Within r2SCAN, cubic ordered Al0.25In0.75P (space group #215) (-2% uniaxial strain along [111]) is found to have a mean atomic volume of 24.0 Å³/atom. monoclinic VZr2HfN4 (space group #10) was studied in PET-OMat-S (machine-learned potential), where its bulk modulus B0 equals 238 GPa. tetragonal GeSi2 (space group #141) (-2% uniaxial strain along [100]) was studied in sX-LDA, where its calculated direct band gap equals 0.655 eV. Within optB88-vdW, trigonal Zr3Se2Te4 (space group #164) is found to have a mean atomic volume of 29.7 Å³/atom. CaSiF6 (space group Fm-3m) was studied in vdW-DF-cx, where its formation enthalpy equals -3.48 eV/atom. Measurements on CaSiF6 (tetragonal) find a formation enthalpy of -2824 kJ/mol (298.15 K). Within PBEsol, Al3AsSb2 (space group Pmm2) is found to have a formation enthalpy of -0.20 eV/atom. monoclinic CdPbCaO2Cl2 (space group #8) was studied in r2SCAN, where its theoretical density equals 5.267 g/cm3, its average nearest-neighbor distance equals 2.363 Å, its unit cell dimension a equals 12.49 Å, its b-axis length equals 3.828 Å, its c-axis length equals 7.248 Å and its β angle of the conventional unit cell equals 122.7 °. rhombohedral MoW4Ta2 (space group #166) was studied in PET-OMat-S (machine-learned potential), where its formation enthalpy equals -0.12 eV/atom. hexagonal Ga2Co3Sr (space group #191) was studied in PBEsol+SOC, where its magnetization M equals 0.36 μ_B/atom. Within PBEsol, monoclinic Mg2SrCs2S4 (space group #12) is found to have a mean atomic volume of 28.8 Å³/atom. Within rev-vdW-DF2, rhombohedral Pb8S3SeTe4 (space group #166) is found to have a reciprocal of the direction-averaged inverse hole effective mass of 0.120 mₑ. hexagonal SnAuLa (space group #186) (+2% biaxial strain in the (0001) plane) was studied in HSE06, where its mean atomic volume equals 26.6 Å³/atom. Within r2SCAN, orthorhombic Zn4CaSe4Te (space group #44) is found to have a unit cell dimension a of 4.163 Å, a b-axis length of 4.167 Å, a c-axis length of 30.07 Å, a theoretical density of 4.744 g/cm3, an average nearest-neighbor distance of 2.529 Å and a minimum distance from Ca to its nearest neighbors of 2.798 Å. wurtzite GaN (space group P63mc) (+1% biaxial strain in the (11-20) plane) was studied in BEEF-vdW, where its strain energy equals 2.491 meV atom⁻¹ and its ⟨σ∥⟩ (tension positive) equals 3.489 GPa. hexagonal ScCsS2 (space group #194) (-4.5% uniaxial strain along [1-100]) was studied in LDA, where its frequency of the lowest Γ-point optical mode (negative values denote imaginary frequencies) equals 53.55 cm⁻¹. rhombohedral CaNaSeCl (space group #160) was studied in PBEsol (remark: without LO-TO splitting), where its maximum zone-center phonon frequency (no LO-TO splitting) equals 237 cm⁻¹. hexagonal close-packed Al was studied in MS2, where its calculated band gap equals 0.00 eV. Experimentally, Al (Fm-3m) has a band gap of 0 eV (a metal, no gap). Within PET-OMat-S (machine-learned potential), wurtzite BAs (space group #186) is found to have an energy difference ΔE with respect to the zincblende phase of 8.63 meV atom⁻¹. Within PBEsol, Mg2CaBN3 (space group P63/mmc) (-1% biaxial strain in the (0001) plane) is found to have a frequency of the lowest Γ-point optical mode (negative values denote imaginary frequencies) of 45.20 cm⁻¹. orthorhombic CuIrBa2 (space group #38) was studied in MACE-MPA-0 (machine-learned potential), where its modulus of rigidity (Hill average) equals 17.77 GPa, its Young's modulus (Voigt–Reuss–Hill average) equals 45.87 GPa, its ν (Hill average) equals 0.290, its longitudinal sound velocity vl (polycrystalline) equals 2.886 km s⁻¹, its aggregate shear-wave velocity VS equals 1.568 km s⁻¹ and its Debye temperature (elastic) equals 166.8 K. Within PBEsol, tetragonal Pd3Mo (space group #139) is found to have a mean atomic volume of 14.5 Å³/atom. Within r2SCAN, hexagonal VZr2C (space group #187) is found to have a formation enthalpy of -0.33 eV/atom. Within PBEsol, tetragonal Hg4S2SeTe (space group #115) is found to have a C44 of 14.95 GPa, a ν (Hill average) of 0.388, a longitudinal sound velocity vl (polycrystalline) of 2.971 km s⁻¹, an aggregate shear-wave velocity VS of 1.272 km s⁻¹ and a Debye temperature (elastic) of 140.3 K. Within SCAN, tetragonal Nb2Ta2GeSi (space group #99) (on the lattice of Ta2Zr2GeSi) is found to have a density of states N(E) averaged over approximately EF ± 0.2 eV of 0.514 states/eV per atom. beta1-Ni3Si (+2% uniaxial strain along [110]) was studied in HSE06, where its frequency of the lowest Γ-point optical mode (negative values denote imaginary frequencies) equals 186.0 cm⁻¹. Within r2SCAN, orthorhombic W2HfC2 (space group #71) (on the lattice of TiW2C2) is found to have a density of states N(E) averaged over approximately EF ± 0.2 eV of 0.364 states/eV per atom. C15 Co2Ti (+3% biaxial strain in the (110) plane, other dimensions held) was studied in HSE06, where its frequency of the lowest Γ-point optical mode (negative values denote imaginary frequencies) equals -96.63 cm⁻¹. Within MACE-MPA-0 (machine-learned potential), tetragonal CuRuZrSc (space group #99) is found to have a formation enthalpy of -0.44 eV/atom. tetragonal ordered Mg0.5Cd0.5Se (space group #115) (+0.75% biaxial strain in the (100) plane) was studied in PET-OMat-S (machine-learned potential), where its strain energy equals 0.711 meV atom⁻¹ and its ⟨σ∥⟩ (tension positive) equals 0.538 GPa. rhombohedral Al7N2P5 (space group #160) was studied in OFR2, where its reciprocal of the direction-averaged inverse hole effective mass equals 0.441 mₑ. Within PBEsol, Cs2Cd2SnTe4 (space group C2/m) is found to have a mean atomic volume of 36.8 Å³/atom. Within PBEsol, YSc2InN4 (space group P4/mmm) (remark: without LO-TO splitting) is found to have a maximum zone-center phonon frequency (no LO-TO splitting) of 520 cm⁻¹.